Computed values

1. (11-20)-oriented Cd1 Cl6 In1 Ti1 surface (P312), thickness t = 6.6 Å: HSEsol EA 3.52 eV